Sn3TiS5Se3 (P3m1), uniaxial [1-100] strain of -1.2% by PET-OMAD-S+D3(BJ) (machine-learned potential) -> energy relative to the unstrained structure 1.025 meV per atom, uniaxial stress (tension positive) -1.329 GPa
ZnCdSSe (Cm), (010) in-plane biaxial strain of -3% by PET-MAD-S 1.6+D3(BJ) (machine-learned potential) -> energy relative to the unstrained structure 13.11 meV per atom, half-trace of the in-plane stress tensor (compression negative) -2.834 GPa
MgCdTe2 (P3m1), ε_biax = +1.6% in the (0001) plane, all other strains zero by PET-MAD-S 1.6 (machine-learned potential) -> energy relative to the unstrained structure 4.674 meV per atom, half-trace of the in-plane stress tensor (compression negative) 1.312 GPa
SiGeO4 (P21/c), +2.25% biaxial strain in the (001) plane, other dimensions held by rigid-ion Morse (force field) -> energy relative to the unstrained structure 16.13 meV per atom, half-trace of the in-plane stress tensor (compression negative) 11.96 GPa
eta2-CuAl (C2/m), (001) in-plane biaxial strain of +1.2% by PET-OMat-S (machine-learned potential) -> energy relative to the unstrained structure 2.474 meV per atom, half-trace of the in-plane stress tensor (compression negative) 2.327 GPa
SnZnMgO4 (Imma), (001) in-plane biaxial strain of +3% by SevenNet-0 (machine-learned potential) -> energy relative to the unstrained structure 9.448 meV per atom, half-trace of the in-plane stress tensor (compression negative) 4.013 GPa
Ni3CoGe2Si2 (Pmm2), uniaxial [010] strain of -1.2% by PET-OMat-S (machine-learned potential) (remark: doubtful) -> energy relative to the unstrained structure 0.121 meV per atom, uniaxial stress (tension positive) -0.249 GPa
CdLi2SiSe4 (I-4), ε_biax = +2.4% in the (001) plane, all other strains zero by PET-OMat-S (machine-learned potential) -> energy relative to the unstrained structure 5.891 meV per atom, half-trace of the in-plane stress tensor (compression negative) 1.493 GPa